1. SrTiIr in P4/nmm: SCAN+rVV10 density of states within about 0.2 eV of the Fermi level 1.039 states/eV per atom
2. trigonal Cu₈Mg₃Sr in P3m1, nickel substituting for copper (next to 6 Cu, 3 Mg and 3 Sr), site fraction 1/24: mBEEF density of states within about 0.4 eV of the Fermi level 0.345 states/eV per atom
3. NbRhNi2 in Pmmn: r2SCAN density of states within about 0.2 eV of the Fermi level 0.449 states/eV per atom
4. orthorhombic AlMgNO in Pca2₁: PBEsol theoretical widest gap near the Fermi level 2.861 eV, theoretical gap between filled and empty levels 2.861 eV